Calculated properties

- amorphous InGaZnO4, Ga atom (bonded to 4 O; 3.50 Å from the defect) at an O vacancy holding two H (charge +2; as one H on metal and a hydroxyl; the missing O was bonded to 1 Ga and 3 Zn; nearest metals Zn at 1.8 Å, Zn at 1.9 Å, Zn at 2.7 Å, Ga at 3.1 Å and In at 3.4 Å): r2SCAN (remark: such values missed their lab check; a learned potential made the glass) gallium-71 quadrupolar coupling C_Q -11.4 MHz, quadrupolar asymmetry parameter η<sub>Q</sub> 0.74